Simulation summary

Fe4Ni9O15 (space group P3) by r²SCAN+U → density ρ 6.09 g/cc